Computed values

Hf-doped layered hexagonal Al₀.₇₅Sc₀.₂₅N with charge-compensating cation vacancies (Hf on 6.25%, vacancies on 2.08% of cation sites), layers held flat, stress-free, Al₃₂Sc₁₂Hf₃N₄₈ SQS supercell, one configuration by r²SCAN+rVV10 → volume per cation site 21.82 Å³, c/a ratio 1.256
polar orthorhombic (Pca21) Hf0.5Zr0.5O2 with Y on 6.25% of the cation sites, Ti on 3.12% of the cation sites and compensating vacancies on 1.56% of the O sites, stress-free, one quasi-random Zr15Hf14Y2TiO63 cell, uniform polarization reversal with the polar and spacer layers swapping roles by r²SCAN+rVV10 → mean travel of the anions relative to the cations 0.529 Å, effective charge of an anion over its travel -1.96 e
bare W(110) surface, reaction HfCp(NMe2)3 → C11H22HfN3* + H* (by C-H scission; HfCp(NMe2)3 = (cyclopentadienyl)tris(dimethylamido)hafnium) at a full inhibitor layer of octylphosphonic acid (bound by OctPO3H2 → PC8H18O3* + ½ H2; 5.4 per nm²), less one molecule per cell,, 1.48 nm² supercell, gas pressure 10 Pa by transition-state theory on rev-vdW-DF2//r²SCAN+rVV10 (remark: not checked against measurements; a surface atom is drawn up, over an unknown barrier; from a constrained structure, not a true saddle; the final products' energy is unknown; the reference layer relaxed to a lower form; with estimated vibrations) → log10 of the net rate per site in s⁻¹, ignoring competing reactions (150 °C) -103.3, log10 of the net rate per site in s⁻¹, ignoring competing reactions (250 °C) -84.9, log10 of the net rate per site in s⁻¹, ignoring competing reactions (350 °C) -72.4
interstitial H near the interface of amorphous Al2O3 on amorphous InGa3Zn2O8, 2.4 Å into the amorphous Al2O3 from interface 2, bonded to 1 O at charge +1, bonded to 2 Al at charge -1 by DFT-r2SCAN (remark: one site in one model; shallow levels aren't counted) → stable charge across the gap of amorphous InGa3Zn2O8 1 e
SiCl2 adsorbed on Si-terminated tetragonal MoSi2(112) precovered with 7.3 N per nm², 1.24 nm² cell by RPBE//rev-vdW-DF2 (remark: the same calculation in rev-vdW-DF2 missed its lab check on clean surfaces; the surface itself rearranges; the layer has a lower arrangement that the search missed; may include a further rebuilding of the surface) → adsorption energy (negative if bound) -1.15 eV, change in adsorption energy from the clean surface (positive if weaker) 0.27 eV
aqueous cleavage of the Si-C bond of Si(OH)3-CH2NH2 (a cluster model of a low-k film, as made or after a plasma) by water, model with 3 extra explicit waters, reacting associatively in pure water by DLPNO-CCSD(T)/CBS//B3LYP-D4 plus ωB97M-V/SMD solvation (remark: this method missed its lab check) → Gibbs energy of the reactant complex relative to the separated reactants (25 °C) 6.4 kJ/mol, Gibbs energy of the first transition state relative to the separated reactants (Si-O forms, 25 °C) 55.5 kJ/mol, Gibbs energy of the intermediate relative to the separated reactants (adduct, 25 °C) 25.3 kJ/mol, Gibbs energy of the second transition state relative to the separated reactants (Si-C breaks and H transfer, 25 °C) 104.7 kJ/mol, Gibbs energy of the product complex relative to the separated reactants (25 °C) -105.5 kJ/mol
Si₃N₄ (amorphous), reaction Si-N + HF → Si-F + H-N of one molecule with one Si-N bond, before the molecule arrives at one representative 1.74 Å Si–N bond, attacked Si coordinated by 4 N, leaving N by 3 Si at 109° and 130° to that bond by r²SCAN+rVV10 (remark: a learned potential made the glass) → Bader charge of the attacked Si 3.10 e, Bader charge of the leaving N -2.32 e
reaction HCl* → Cl* + H* on Al-terminated θ-CuAl2(001) precovered with 9.6 Cl per nm², supercell area of 1.46 nm² by harmonic transition-state theory on optB88-vdW//rev-vdW-DF2 (remark: the same calculation in rev-vdW-DF2 missed its lab check on clean surfaces' barriers; the surface itself rearranges; an adsorbed state may be short-lived; the layer has a lower arrangement that the search missed; may include a further rebuilding of the surface) → log10 of the backward rate constant in s⁻¹ (300 °C, per site at unit coverages) -1.6
δ-Al₃Ni₂, r2SCAN-optimized geometry by LAK + Boltzmann transport with a constant mean free path (remark: the same calculation in r2SCAN missed its lab check) → apparent carrier density from the size of the mean Hall coefficient at 295 K 1.86 ×10²² cm⁻³, Hall mobility at 295 K per nm of mean free path 2.30 cm²/(V s)
bixbyite indium sesquioxide, Ca substitutional on In, charge 0, spin 1/2, on the In site with 6 O at a mean 2.18 Å, about C1 symmetry, nucleus: In with 6 O at 2.12 to 2.24 Å, 2.23 Å from the atom with the most spin by PBEsol on HSE06 geometries (remark: a lower, rearranged state exists) → quadrupole coupling eQVzz/h of ¹¹⁵In 149 MHz, net spin on the atom (in its Voronoi cell) -0.004 electrons
hexagonal lanthanum(III) oxide (space group P3̄m1), O monovacancy, S = 1/2 center with charge +1, O site with CN = 6 and ⟨O–La⟩ = 2.73 Å, pseudo-D3d symmetry by r²SCAN on HSE06 geometries → net spin on all the La atoms 0.74 electrons, net spin on all the O atoms 0.26 electrons
the reaction CNH* → CN* + H* on Si-terminated IrSi(011) (axes b < a < c) by rev-vdW-DF2 (remark: this method missed its lab check) → activation barrier from the adsorbed reactant 1.25 eV
pristine Ag(111), ordered monolayer of the thiol C12H26S (R-SH → RS* + ½ H2, R = dodecyl), 2-molecule cell, 5.56 molecules/nm² by optB88-vdW on rev-vdW-DF2 geometries (remark: not checked against measurements; without the metal adatoms that real thiolates bind) → reaction energy per molecule (from the uncoated surface and the gas, negative if favourable) -2.04 eV
Al₃N₄Y (space group Cm), Zr substitutional on Al, ordered compound, not a random alloy, Wyckoff site 2a, 4 × N at d_avg = 1.95 Å by DFT-r2SCAN (remark: this charge state isn't settled) → distance from the Zr atom to its nearest neighbour, N (charge 0) 2.10 Å, displacement of the Zr atom from the lattice site (charge 0) 0.23 Å
tantalum phosphide (space group I4₁md), free-standing [100] nanowire (d = 0.6 nm), 6 atoms per unit cell, composition Ta₃P₃ by DFT-r2SCAN (remark: not checked against measurements) → excess energy over the bulk crystal (0 K) 1.236 eV/atom, excess energy per nominal surface area (0 K) 1.89 J/m²
AlH2(Me-amd) adsorbed on Al-terminated RuAl(100), Me-amd: N,N'-dimethylacetamidinate by r²SCAN+rVV10//rev-vdW-DF2 (remark: the same calculation in rev-vdW-DF2 missed its lab check on binding energies) → harmonic free energy of adsorption at 10 Pa (200 °C) -1.13 eV, harmonic free energy of adsorption at 10 Pa (300 °C) -0.81 eV, harmonic free energy of adsorption at 10 Pa (400 °C) -0.49 eV